Computed values

With r²SCAN+rVV10, we obtain for a slab model of the monoclinic HfO2 (-111) surface (P21/c, free-standing, 5 cation layers) (H2O uptake: 2 per 44 Å² per face) (remark: not checked against measurements) a change from the bulk in the spacing between cation layers 1 and 2 (counted from the surface, mean of both faces) of 0.2 % and a change from the bulk in the spacing between cation layers 2 and 3 (counted from the surface, mean of both faces) of 0.4 %.
Calculations on a slab model of the monoclinic ZrO2 (010) surface (P21/c, free-standing, 6 cation layers) (2 O replaced by 2 F apiece on each surface per 27 Å² cell) with r²SCAN+rVV10 (remark: not checked against measurements) yield a change from the bulk in the spacing between cation layers 1 and 2 (counted from the surface, mean of both faces) of 0.8 %, a change from the bulk in the spacing between cation layers 2 and 3 (counted from the surface, mean of both faces) of 0.1 % and a change from the bulk in the spacing between cation layers 3 and 4 (counted from the surface, mean of both faces) of 0.1 %.
With r²SCAN+rVV10, we obtain for an isolated slab with 5 metal-atom layers built from bulk P42/nmc Hf0.5Zr0.5O2 in the (101) orientation (bare 2×1 slab, Hf and Zr on alternating cation planes, indices based on a 3.6 × 3.6 × 5.2 Å unit cell) (remark: this method missed its lab check) a change from the bulk in the spacing between cation layers 1 and 2 (counted from the surface, mean of both faces) of -1.9 % and a change from the bulk in the spacing between cation layers 2 and 3 (counted from the surface, mean of both faces) of -0.3 %.
With r²SCAN+rVV10, we obtain for a substrate-free brookite-type TiO2 film ((100) orientation, 6 cation layers) (orientation given for a 9.2 × 5.4 × 5.1 Å bulk cell, uncapped film at its equilibrium in-plane lattice constants, areas referred to the as-cut film) (remark: this method missed its lab check) a change from the bulk in the spacing between cation layers 1 and 2 (counted from the surface, mean of both faces) of -5.8 %, a change from the bulk in the spacing between cation layers 2 and 3 (counted from the surface, mean of both faces) of -1.5 % and a change from the bulk in the spacing between cation layers 3 and 4 (counted from the surface, mean of both faces) of -3.0 %.
With r²SCAN+rVV10, we obtain for a wurtzite ZnO (0001) slab model (space group P63mc, 4 cation layers, no substrate) (2×2 supercell, 2 F⁻ adsorbed on the positive surface and as many H⁺ on the negative surface per 36 Å² cell) (remark: not checked against measurements) a change from the bulk in the spacing between cation layers 1 and 2 (counted from the polarization's positive face) of 0.1 %, a change from the bulk in the spacing between cation layers 2 and 3 (counted from the polarization's positive face) of 0.2 % and a change from the bulk in the spacing between cation layers 3 and 4 (counted from the polarization's positive face) of 0.6 %.
Calculations on an unsupported (-201) thin film of β-phase (C2/m) Ga2O3 with a thickness of 6 cation layers (indices based on a 12.2 × 3.0 × 5.8 Å unit cell, bare surfaces) with r²SCAN+rVV10 (remark: this method missed its lab check) yield a change from the bulk in the spacing between cation layers 1 and 2 (counted from the surface, mean of both faces) of -26.4 %, a change from the bulk in the spacing between cation layers 2 and 3 (counted from the surface, mean of both faces) of 5.5 % and a change from the bulk in the spacing between cation layers 3 and 4 (counted from the surface, mean of both faces) of 0.8 %.
Calculations on an isolated MgO(100) slab of 8 cation planes built from the B1 (Fm-3m) phase (biaxial strain ε = +2%, bare surfaces) with r²SCAN+rVV10 (remark: this method missed its lab check) yield a change from the bulk in the spacing between cation layers 1 and 2 (counted from the surface, mean of both faces) of -1.1 %, a change from the bulk in the spacing between cation layers 2 and 3 (counted from the surface, mean of both faces) of 0.3 %, a change from the bulk in the spacing between cation layers 3 and 4 (counted from the surface, mean of both faces) of 0.0 % and a change from the bulk in the spacing between cation layers 4 and 5 (counted from the surface, mean of both faces) of 0.1 %.
Calculations on a free-standing θ-Al2O3(100) slab (C2/m) with 6 cation layers (2 H2O adsorbed per side per 33 Å², (2×1) surface unit cell, indices of the 11.8 × 2.9 × 5.6 Å bulk cell) with r²SCAN+rVV10 (remark: not checked against measurements) yield a change from the bulk in the spacing between cation layers 1 and 2 (counted from the surface, mean of both faces) of 0.2 %, a change from the bulk in the spacing between cation layers 2 and 3 (counted from the surface, mean of both faces) of 0.2 % and a change from the bulk in the spacing between cation layers 3 and 4 (counted from the surface, mean of both faces) of 0.0 %.
With r²SCAN+rVV10, we obtain for a wurtzite GaN (10-10) slab model (space group P63mc, 8 cation layers, no substrate) (clean surface) (remark: this method missed its lab check) a change from the bulk in the spacing between cation layers 1 and 2 (counted from the surface, mean of both faces) of -2.7 %, a change from the bulk in the spacing between cation layers 2 and 3 (counted from the surface, mean of both faces) of -0.5 %, a change from the bulk in the spacing between cation layers 3 and 4 (counted from the surface, mean of both faces) of -0.2 % and a change from the bulk in the spacing between cation layers 4 and 5 (counted from the surface, mean of both faces) of -0.2 %.
Calculations on a free-standing (100) film of 7 cation layers cut from body-centred tetragonal (P42/mnm) AlN (indices based on a 5.3 × 5.3 × 3.1 Å unit cell, bare surfaces) with r²SCAN+rVV10 (remark: this method missed its lab check) yield a change from the bulk in the spacing between cation layers 1 and 2 (counted from the surface, mean of both faces) of -5.3 %, a change from the bulk in the spacing between cation layers 2 and 3 (counted from the surface, mean of both faces) of -1.2 % and a change from the bulk in the spacing between cation layers 3 and 4 (counted from the surface, mean of both faces) of -0.4 %.